Computed values

* acac ligand transfer from adsorbed Ir(acac)2 to the Ir(111) surface leaving adsorbed Ir(acac), acac: acetylacetonate: optB88-vdW//rev-vdW-DF2 (remark: the same calculation in rev-vdW-DF2 missed its lab check; the barrier may be too low, as DFT didn't follow the whole path; DFT didn't follow the whole path; the saddle is mainly another motion than the bond's breaking) activation barrier from the adsorbed reactant 0.96 eV
* the reaction CHOH* → COH* + H* on Si-terminated PtSi(011) (axes b < a < c): r2SCAN+rVV10//rev-vdW-DF2 (remark: the same calculation in rev-vdW-DF2 missed its lab check) activation barrier from the adsorbed reactant 1.58 eV
* reaction MoH2(Cp)* → MoH2* + (Cp)* on Mo(111): optB88-vdW//rev-vdW-DF2 (remark: the same calculation in rev-vdW-DF2 missed its lab check) activation barrier from the adsorbed reactant 0.90 eV
* *CH3OH → *CH2OH + *H on NiSi2(111) (Si-terminated): RPBE//rev-vdW-DF2 activation barrier from the adsorbed reactant 1.70 eV, energy of the transition state relative to the gas-phase reactant 1.73 eV
* N loss from adsorbed MoNI3 to give MoI3* and N* on β-Mo2N(001) with Mo/N termination: RPBE//rev-vdW-DF2 (remark: the program warned about an electronic state; the barrier may be far too high, as the path may not begin at the reactant's lowest pose; only an estimate, as no saddle converged) activation barrier from the adsorbed reactant 1.12 eV
* the reaction Rh(acac)(CO)2* → Rh(CO)2* + acac* on Rh(111) precovered with 10.2 O per nm², 1.57 nm² cell, acac: acetylacetonate: optB88-vdW//rev-vdW-DF2 (remark: the same calculation in rev-vdW-DF2 missed its lab check on clean surfaces' barriers; a lower path may have been missed) activation barrier from the adsorbed reactant 0.85 eV
* W(CH3)2* fragmentation step giving W(CH3)* + CH3* on an W(110) slab: RPBE//rev-vdW-DF2 activation barrier from the adsorbed reactant 0.80 eV
* CH3C(CH2)OH* → CH3C(CH)OH* + H* on Ru(10-11): RPBE//rev-vdW-DF2 activation barrier from the adsorbed reactant 0.36 eV, energy of the transition state relative to the gas-phase reactant -0.14 eV